RPBE run on copper at the Σ5 (001) twist grain boundary in face-centered cubic rhodium, one impurity atom per 0.72 nm² (remark: the same calculation in r2SCAN missed its lab check) finished: impurity segregation energy from substitutional solution in bulk rhodium, energetically most favourable site (negative if bound) = -0.20 eV